Sr₂HfZrO₆ (No. 87) by DFT (PBEsol) (remark: doubtful: it includes the strain energy of another functional's geometry) => enthalpy of mixing ΔH_mix from the I4/mcm end members SrZrO₃ and SrHfO₃ -0.022 meV per atom